Calculated properties

At the hybrid DFT (HSE06) level, corundum (aluminium oxide) shows a calculated minimum direct band gap of 8.10 eV. As measured, it has a band gap of 8.7 eV (α, single crystal).

At the r2SCAN+U level, VMoO5 (space group Pnma) shows a calculated minimum direct band gap of 1.64 eV. Experimentally, VMoO5 (P4/n) has an optical gap of 0.9 eV (direct allowed extrapolation, lower of two edges, photoacoustic spectroscopy).